Relaxed structures from a DFT study of gaseous MgPh2; name: diphenylmagnesium

They can include metastable forms and fragments. An ion may have rearranged or come apart. Learned potentials proposed many of the starting structures.

The neutral form of MgPh2 (12 C, 10 H and 1 Mg atoms, singlet), relaxed in ωB97X-D3(BJ):
23
pbc="F F F"
Mg 0 -0.002 -0.003
C -2.845 1.124 0.202
C -4.115 1.506 -0.238
C -4.469 1.335 -1.578
C -3.546 0.781 -2.467
C -2.28 0.404 -2.013
C -1.885 0.561 -0.667
H -2.608 1.276 1.263
H -4.832 1.938 0.466
H -5.462 1.633 -1.928
H -3.815 0.644 -3.519
H -1.585 -0.027 -2.745
C 3.046 0.161 0.318
C 4.317 -0.21 0.765
C 4.469 -1.332 1.581
C 3.344 -2.076 1.943
C 2.079 -1.692 1.489
C 1.885 -0.564 0.663
H 2.971 1.051 -0.321
H 5.193 0.378 0.475
H 5.461 -1.627 1.934
H 3.453 -2.957 2.582
H 1.222 -2.305 1.797

The cation of MgPh2 (12 C, 10 H and 1 Mg atoms, charge +1, doublet), relaxed in ωB97X-D3(BJ):
23
pbc="F F F"
Mg 0.579 -0.04 0.591
C -2.147 1.223 0.199
C -3.338 1.497 -0.477
C -3.576 0.93 -1.731
C -2.622 0.089 -2.306
C -1.432 -0.182 -1.626
C -1.166 0.378 -0.359
H -1.997 1.686 1.181
H -4.085 2.156 -0.024
H -4.508 1.144 -2.261
H -2.805 -0.357 -3.288
H -0.706 -0.847 -2.11
C 2.736 0.742 1.648
C 3.101 0.232 0.382
C 2.833 -1.112 0.058
C 2.208 -1.965 0.987
C 1.834 -1.476 2.259
C 2.125 -0.146 2.521
H 2.931 1.786 1.917
H 3.582 0.888 -0.349
H 3.111 -1.496 -0.927
H 2.001 -3.006 0.723
H 1.34 -2.123 2.992

The anion of MgPh2 (12 C, 10 H and 1 Mg atoms, charge -1, doublet), relaxed in ωB97X-D3(BJ):
23
pbc="F F F"
Mg -0.514 -1.967 -0.267
C -1.692 0.917 -0.194
C -2.499 2.02 -0.506
C -3.462 1.918 -1.514
C -3.605 0.704 -2.193
C -2.791 -0.386 -1.858
C -1.802 -0.328 -0.852
H -0.945 1.041 0.602
H -2.375 2.964 0.038
H -4.095 2.776 -1.768
H -4.357 0.607 -2.985
H -2.943 -1.325 -2.408
C 1.894 -0.082 0.327
C 3.109 0.38 0.851
C 3.851 -0.431 1.714
C 3.361 -1.7 2.039
C 2.147 -2.142 1.496
C 1.361 -1.357 0.625
H 1.34 0.588 -0.345
H 3.479 1.378 0.585
H 4.802 -0.078 2.13
H 3.932 -2.349 2.714
H 1.804 -3.15 1.766
